First-principles data

DLPNO-CCSD(T)/CBS//B3LYP-D4 plus ωB97M-V/SMD solvation run on Si-C bond breaking by HF2⁻ in the water-solvated Si(OH)3-CH3 cluster model of a low-permittivity organosilicate, no explicit water beyond the model, etchant concentration 1 mol·L⁻¹, associative mechanism (remark: this method missed its lab check; with so few waters the separated reactants lie too high, so the etchant seems too reactive) finished: Gibbs energy of the reactant complex relative to the separated reactants (25 °C) = -5.2 kJ/mol, Gibbs energy of the first transition state relative to the separated reactants (Si-F forms, 25 °C) = 53.6 kJ/mol, Gibbs energy of the intermediate relative to the separated reactants (adduct, 25 °C) = 25.5 kJ/mol, Gibbs energy of the second transition state relative to the separated reactants (Si-C breaks and H transfer, 25 °C) = 138.5 kJ/mol, Gibbs energy of the product complex relative to the separated reactants (25 °C) = -121.8 kJ/mol
LAK on r2SCAN geometries run on amorphous multicomponent oxide with In, Ga and Zn cations in a mole ratio of 2:1:3, Ga atom (bonded to 5 O; 3.15 Å from the defect) at an O vacancy with two H 3.6 and 3.9 Å away (charge +2; as one H on metal and a hydroxyl; the missing O was bonded to 1 In and 3 Zn; the metals nearest to the vacant site are Zn at 1.7 Å, Zn at 2.2 Å, Zn at 2.2 Å, In at 2.5 Å and Zn at 3.0 Å) (remark: such values missed their lab check; a learned potential made the glass) finished: quadrupole coupling C_Q of ⁷¹Ga = 7.6 MHz